Calculated properties

hexagonal BN, beryllium–oxygen defect pair (Be_B–O_N), at the measured lattice, charge 0 / r²SCAN (remark: such values missed their lab check, which had only other elements) / B 1s binding-energy shift from the defect-free crystal in the initial-state approximation (average of 2 atoms 1.9 Å from the defect center): 1.27 eV / B 1s binding-energy shift from the defect-free crystal in the initial-state approximation (average of 2 atoms 2.7 Å from the defect center): -0.38 eV / B 1s binding-energy shift from the defect-free crystal in the initial-state approximation (average of 2 atoms 3.2 Å from the defect center): -0.54 eV / initial-state B 1s BE shift vs. pristine bulk (one atom, 3.6 Å from defect center): 0.38 eV